Simulation summary

Compound  Symmetry  Functional  Volume [Å³/atom]
SnInY4C2  #187  PET-OMAD-S (machine-learned potential)  22.0